First-principles data

When the elementary step C2H5* + * → CH3CH* + H* on tetragonal WSi2(112) with Si termination is calculated with RPBE//rev-vdW-DF2 (remark: not checked against measurements; the surface itself rearranges), the surface reaction energy ΔE, each adsorbate in its own cell is 0.57 eV.

When the loss of Cl⁻ from Ti(SiH3)Cl3 on gas-phase electron attachment to leave neutral Ti(SiH3)Cl2 is calculated with r²SCAN-D4//ωB97X-D3(BJ) (remark: not checked against measurements), the thermochemical threshold Eth(0 K) is 0.97 eV.

When a niobium substitutional on gallium in beta-gallium oxide (#12) (4i Wyckoff site, 6 O neighbours, mean distance 2.00 Å) is calculated with r²SCAN with HSE06 band edges (remark: a lower state may be missing), the zero-phonon line for hole capture in charge state +1 is 3.14 eV, the Franck–Condon relaxation energy on hole trapping by the +1 charge state is 1.06 eV, the average phonon energy ⟨ħω⟩ for hole trapping at a defect of charge +1 is 75 meV, the HR factor S, lower limit (h⁺ capture, charge state +1) is 14.1, the classical hole capture barrier from the configuration coordinate diagram (initial charge +1) is 1.02 eV and the full width at half maximum of the emission band at room temperature for hole capture at charge +1 is 0.70 eV.

We ran LDA on polar orthorhombic (Pca21) HfO2 with La on 12.5% of the cation sites and compensating vacancies on 3.12% of the O sites (stress-free, one quasi-random Hf28La4O62 cell, single domain, axis 1 the long one and 3 along the polarization as counted from fluorite) (remark: not checked against measurements; the polar phase is strongly distorted) and found that its d33 is 1.0 pm/V, its d31 is -0.7 pm/V, its d32 is -2.8 pm/V, its d15 is 3.2 pm/V, its d24 is 10.6 pm/V and its effective thin-film piezoelectric constant d33,f, clamped in plane, along c is -0.32 pm/V.

When a Ga atom (bonded to 5 O; 3.07 Å from the defect) at an O vacancy holding one H (charge +1; as H on metal; the missing O was bonded to 2 In and 1 Zn; nearest metals In at 1.7 Å, In at 2.4 Å, Ga at 3.1 Å, Zn at 3.3 Å and In at 3.6 Å) in low-density amorphous InGaZnO4 (4.75 g/cm³) is calculated with r²SCAN (remark: such values missed their lab check; a learned potential made the glass), the ⁷¹Ga quadrupolar coupling constant C_Q is -16.5 MHz and the quadrupole asymmetry parameter η is 0.24.

We ran RPBE//rev-vdW-DF2 on breakdown of Rh(CH2CHCH2)3 already adsorbed on Al/Rh-terminated RhAl(110) into Rh(CH2CHCH2)2* and CH2CHCH2* (remark: only an estimate, as no saddle converged; the reactant is unbound in this method, so this means little) and found that its activation energy from the adsorbed reactant is 0.87 eV.

When the reaction Ru(C5H5)* + H2 → RuH(C5H5)* + H* (with that H on an atom that held the fragment) on methylated amorphous SiO2 (a model of SiOCH), with 2.8 Si-CH3 and 1.4 OH per nm², carrying the product of O-H* + RuCp2 → O-Ru(C5H5)* + CpH (1.45 nm² cell, gas at 10 Pa) is calculated with transition-state theory on HSE06-D3(BJ)//r²SCAN+rVV10 (remark: not checked against measurements; one patch of a glass that a learned potential made; the slab may have a lower form), the decadic logarithm of the rate coefficient in s⁻¹ for reaction out of the adsorbed state at 250 °C is 4.8.

When Ir adatom on freestanding h-BN (monolayer) with a four-atom pore, made by removing one N and its three neighbours, with all 6 rim atoms replaced by O (adatom binding site, substrate supercell of 68 atoms) is calculated with r²SCAN+rVV10, the E_HOMO vs. vacuum level on the side with the atom is -4.50 eV and the LUMO energy relative to the vacuum level on the atom's side is -2.98 eV.

We ran r²SCAN+rVV10 on the reaction Ru(tmm)(CO)3 → C7H5O3Ru* + H* (by C-H scission; Ru(tmm)(CO)3 = tricarbonyl(trimethylenemethane)ruthenium) at a full inhibitor layer of (dimethylamino)trimethylsilane (bound by SiMe3(NMe2) → SiC5H14N* + ½ H2; 1.9 per nm²) on Ru (0001), bare (1.57 nm² periodic slab model) (remark: not checked against measurements; the inhibitors move aside, over an unknown barrier) and found that its reaction energy from the separated reactants to the adsorbed products is -2.52 eV.

When perovskite BaTiO3 with 2 Hf for Ti in 8 formula units (one quasi-random cell, stress-free, space group Cm, pseudocubic axes a ≤ b ≤ c) is calculated with LDA (remark: not checked against measurements; the cell is polar, so this may be a frozen ferroelectric's response; includes local shifts around the defects), the polarization estimated from nominal ionic charges is 18.7 μC cm⁻².

We ran r²SCAN+rVV10//rev-vdW-DF2 on CH3CCH surface species on an Al3Ta(110) slab with aluminum termination (remark: the same calculation in rev-vdW-DF2 missed its lab check on binding energies) and found that its adsorption Gibbs free energy ΔG_ads(T, p) at T = 200 °C and p = 10 Pa, harmonic approximation is -0.45 eV, its adsorption Gibbs free energy ΔG_ads(T, p) at T = 300 °C and p = 10 Pa, harmonic approximation is -0.19 eV and its adsorption Gibbs free energy ΔG_ads(T, p) at T = 400 °C and p = 10 Pa, harmonic approximation is 0.07 eV.

When polar orthorhombic (Pca21) ZrO2 with Sr on 6.25% of the cation sites and compensating vacancies on 3.12% of the O sites ((111) film at -2% biaxial strain, one quasi-random Zr30Sr2O62 cell) is calculated with r²SCAN (remark: not checked against measurements), the cell parameter a is 5.268 Å, the b-axis lattice parameter is 5.055 Å and the c lattice parameter is 5.129 Å.

When an O atom (bonded to 2 In and 2 Zn; 3.87 Å from the defect) at interstitial H (charge +1; as a hydroxyl; nearest metals Zn at 2.3 Å, Zn at 2.3 Å, Zn at 2.5 Å, Zn at 2.5 Å and In at 2.6 Å) in amorphous indium-zinc oxide (1:3 In:Zn) is calculated with HSE06 on r²SCAN geometries (remark: such values missed their lab check; a learned potential made the glass), the ¹⁷O quadrupolar coupling constant C_Q is 2.59 MHz.

When silicon diffusion by exchange with a vacancy in titanium trialuminide (#139) (occupying the Al lattice site, associated with a missing Al atom) is calculated with RPBE on r²SCAN geometries (remark: not checked against measurements; an upper bound; activation energies built on it missed their lab check), the in-plane migration barrier, (001) plane is 0.94 eV, the upper-bound activation energy for migration in three dimensions is 1.12 eV and the highest saddle-point energy for solute jumps, relative to the most stable solute–vacancy pair is 0.91 eV.

We ran HISS on V_O near the a-HfO2/a-InGa3Zn2O8 interface (d = 4.1 Å from interface 1 into a-InGa3Zn2O8, first shell 1 Ga / 2 In, EF = EV (a-InGa3Zn2O8), μ ref. O2 molecule) (remark: one site in one model; a nearby site is lower; a lower structure may be missing; not checked against measurements) and found that its defect formation energy E_f for q = +2 is -3.51 eV.

When the H⁻ + SeH⁺ ion-pair channel of gas-phase H2Se under electron impact is calculated with B2GP-PLYP-D3(BJ)//ωB97X-D3(BJ) (remark: not checked against measurements), the thermochemical threshold Eth(0 K) is 12.41 eV.